* Co5Pd2 (space group C2/m): HSE06 (remark: doubtful: it includes the strain energy of another functional's geometry) formation enthalpy -0.16 eV atom⁻¹
* IrCo2NiGa4 (space group R-3m): r2SCAN+rVV10 (remark: doubtful: it includes the strain energy of another functional's geometry) formation enthalpy -0.32 eV atom⁻¹
* Cu3 Pt3 Ti2 (space group R32, no. 155): PBEsol formation enthalpy -0.56 eV atom⁻¹
* Ti4Fe (space group I4/m): LDA (remark: doubtful: it includes the strain energy of another functional's geometry) formation enthalpy -0.14 eV atom⁻¹
* Cu6 Pt5 Zn1 (space group Immm, no. 71): vdW-DF3-opt2 (remark: doubtful: it includes the strain energy of another functional's geometry) formation enthalpy -0.18 eV atom⁻¹
* Al1 Ga2 In1 P4 (space group P3m1, no. 156): r2SCAN+SOC (remark: doubtful: it includes the strain energy of another functional's geometry) formation enthalpy -0.51 eV atom⁻¹
* Ca1 Ge4 In2 Ir4 (space group I4̄2m, no. 121): r2SCAN formation enthalpy -0.53 eV atom⁻¹
* Cu1 Sn1 Zr1 (space group P6₃mc, no. 186): PBEsol formation enthalpy -0.45 eV atom⁻¹
* Bi2 Hf1 O2 S4 Sr1 (space group P1, no. 1): SCAN (remark: doubtful: it includes the strain energy of another functional's geometry) formation enthalpy -1.59 eV atom⁻¹
* C1 Ce1 P1 Ru2 (space group Cmcm, no. 63): PET-OMat-S (machine-learned potential) formation enthalpy -0.67 eV atom⁻¹
* Ba3 Bi2 Na3 Sb1 (space group P6̄2m, no. 189): WC formation enthalpy -0.90 eV atom⁻¹
* Ba2 Ge2 Mg6 Si1 (space group Amm2, no. 38): r2SCAN formation enthalpy -0.36 eV atom⁻¹